crystal, symmetry, system, theory, remark, result
Co2RhAl4, R-3m, -, r2SCAN, -, mass density 5.864 g/cm3; mean nearest-neighbour (NN) spacing 2.427 angstrom; lattice constant a 4.069 angstrom; c 19.48 angstrom; average distance from the Co site to its 11 nearest neighbors 2.570 angstrom
Ir4Pt6Ni2CuAu3, "P1, triclinic", pressure: 1.5 GPa, optB88-vdW, -, calculated bandgap energy 0.00 eV
SrCu3O4, "Pm-3n, cubic", -, BEEF-vdW, doubtful: it includes the strain energy of another functional's geometry, ΔHf -1.15 eV per atom
RhSn4, "P3_121, trigonal", pressure: 0.5 GPa, HISS, -, calculated bandgap energy 0.00 eV